Task: estimate the r2SCAN result for Pt9In2Bi (space group P4/mmm).
Answer: per-atom electron population of the occupied Bi(6s) states 1.8, occupied Bi 6s band center relative to the Fermi level -11.41 eV, per-atom electron population of the occupied Bi(6p) states 2.8 and occupied Bi 6p band center relative to the Fermi level -5.57 eV

Task: estimate the r2SCAN result for Na4NpS5 (space group I4/m).
Answer: per-atom electron population of the occupied Np(6d) states 2.8, per-atom electron population of the occupied Np(5f) states 3.9, barycentre of the filled part of the Np 5f band referenced to the valence band edge Ev -1.07 eV, per-atom electron population of the occupied S(3p) states 4.7 and barycentre of the filled part of the S 3p band referenced to the valence band edge Ev -1.49 eV